Computed values

Within r2SCAN meta-GGA, AlCuSiSe4 (space group I-4, tetragonal) is found to have a calculated density of 4.43 g/cc, a signed distance to the hull of all other phases (positive above) of 9 meV atom⁻¹ and an E_coh of 3.83 eV/atom. In the lab, AlCuSiSe4 (tetragonal) shows a density of 4.23 g/cm³. Within r2SCAN meta-GGA, Ti3LiN4 (space group Cmmm, orthorhombic) is found to have a rigidity modulus of 192 GPa and a Young modulus of 457 GPa. Within Boltzmann equation in r2SCAN, Sn2TiO4 (space group P4_2/mbc, tetragonal) is found to have a relative coherence contribution to the lattice thermal conductivity at 300 K (BTE, r2SCAN) of 17.05 %, a r2SCAN Boltzmann-transport lattice thermal conductivity anisotropy (highest/lowest direction) at 300 K of 2.67, a 300 K lattice thermal conductivity (LTC) in the lowest-κ direction from r2SCAN Boltzmann transport calculations of 2.13 W/mK, an average frequency-normalised phonon linewidth at 300 K (Boltzmann transport, r2SCAN) of 5.79 %, a mean κ_lat at T = 300 K obtained by solving the phonon Boltzmann equation with r2SCAN force constants of 3.32 W/mK and a direction-averaged κL (r2SCAN, 300 K, 20 nm grains) of 1.98 W/mK. AlIn2N3 (space group Cmc2_1, orthorhombic) was studied in r2SCAN meta-GGA, where its CBM effective mass equals 0.17 m₀. Within r2SCAN meta-GGA, Ni2Fe7 (space group C2/m, monoclinic) is found to have an enthalpy of formation of -0.04 eV/atom. Within r2SCAN meta-GGA, Ru2NbTb (space group Fm-3m, cubic) (remark: 4f moments left out) is found to have a magnetization M of 0.00 Bohr magnetons per atom. Within derived from AMSET without the carriers' screening of phonons (r2SCAN's bands fitted to HSE06's, with spin-orbit coupling), and from the phonons' Boltzmann equation (r2SCAN), double perovskite PtMgLa2O6 is found to have a dimensionless figure of merit at 900 K, optimised over electron concentration, with the phonon thermal conductivity scaled from 300 K of 0.1199. In8Te (space group I4/mmm) was studied in r2SCAN meta-GGA, where its spectral width of the hyperbolic region equals 0.00 eV, its chroma in the L*a*b* color space equals 3, its L* equals 93.1, its a* equals 1, its b* component in CIE L*a*b* color space equals 2 and its lowest of the three principal plasma energies equals 6.02 eV. the (010) Sb2S3 surface (space group P2_1/c, monoclinic) was studied in r2SCAN+rVV10, where its ionization energy equals 5.87 eV. Within DD-RSH-CAM, hexagonal tungsten bronze-type AlF3 is found to have a calculated energy band gap of 15.64 eV. As measured, AlF3 (R-3c) has a band gap of 11.0 eV (approximate value). the (010) Al3Co7 surface (space group C2/m, monoclinic) was studied in r2SCAN meta-GGA, where its workfunction equals 4.84 eV. ordered CdSn0.5Si0.5P2 (space group I-4, tetragonal) (start: r²SCAN) was studied in G0W0 from r2SCAN, where its minimum direct gap from r²SCAN-based G₀W₀ equals 1.98 eV and its Eg,dir − Eg (G0W0 on r2SCAN) equals 0.00 eV.